Simulation summary

r2SCAN+rVV10 gives Ca5Sn2As6 [Pbam] a ρ of 4.46 g/cm3, an energy relative to the most stable decomposition products of -15 meV per atom and a crystal binding energy relative to isolated atoms of 3.85 eV per atom.

DFT (r2SCAN) predicts that AlN4Ti3 [Pm-3m] has a ρ of 5.07 g/cm3, an energy relative to the most stable decomposition products of 169 meV per atom, a crystal binding energy relative to isolated atoms of 6.30 eV per atom and a DOS at the Fermi level of 0.37 per eV per atom.

DFT (r2SCAN) gives rosiaite-type MnO6Sb2 a ρ of 5.99 g/cm3, an energy relative to the most stable decomposition products of 42 meV per atom and a crystal binding energy relative to isolated atoms of 4.47 eV per atom.

DFT (r2SCAN) gives AlAsSeZn [Pmm2] a ρ of 4.48 g/cm3 and a crystal binding energy relative to isolated atoms of 3.31 eV per atom.

DFT (r2SCAN) predicts that Fe5Ni7 [P4/mmm] has a ρ of 8.64 g/cm3, an energy relative to the most stable decomposition products of 2 meV per atom, a crystal binding energy relative to isolated atoms of 4.77 eV per atom and a DOS at the Fermi level of 0.53 per eV per atom.

DFT (r2SCAN) predicts that Cu4Rh [I4/m] has a ρ of 9.88 g/cm3, an energy relative to the most stable decomposition products of 23 meV per atom, a crystal binding energy relative to isolated atoms of 4.18 eV per atom and a DOS at the Fermi level of 0.37 per eV per atom.

r2SCAN+rVV10 gives Hg3Se4Tl2 [C2/c] a ρ of 8.76 g/cm3, an energy relative to the most stable decomposition products of -24 meV per atom and a crystal binding energy relative to isolated atoms of 2.29 eV per atom.

r2SCAN+rVV10 gives Ba2CdS3 [Pnma] a ρ of 4.80 g/cm3, an energy relative to the most stable decomposition products of -28 meV per atom and a crystal binding energy relative to isolated atoms of 4.44 eV per atom.